First-principles data

Compound & Space group & System & Method & Result \\
\hline
Hf$_3$TeS$_5$ & P31m & - & r2SCAN+rVV10 & volume 24 Å³/atom \\
Sr$_3$CaAl$_2$Ir$_2$SbAsO$_6$ & Pc & - & DFT (r2SCAN) & density 6.94 g/cm³; energy above competing phases 82 meV/atom; cohesive energy 5.57 eV/atom; states at Fermi level 0.17 per eV per atom \\
Mg$_2$SeS & R$\bar{3}$m & temperature: 300 & Boltzmann equation in PET-MAD, on a structure that the potential relaxed and DFT didn't & mean lattice thermal conductivity at 300 K by the Boltzmann equation in a learned potential 5.10 W/(m K); lattice thermal conductivity in its best direction at 300 K by the Boltzmann equation in a learned potential 5.14 W/(m K); lattice thermal conductivity in its worst direction at 300 K by the Boltzmann equation in a learned potential 5.07 W/(m K); ratio of the best direction's lattice thermal conductivity to the worst's at 300 K by the Boltzmann equation in a learned potential 1.01; mean lattice thermal conductivity with one isotope of each element at 300 K by the Boltzmann equation in a learned potential 5.24 W/(m K); mean width of the phonons, as a share of their frequency, at 300 K by the Boltzmann equation in a learned potential 2.35 % \\
Ru$_8$Ga$_4$Sn$_9$ intermetallic & C2/c & - & DFT (r2SCAN) & bulk modulus 149 GPa \\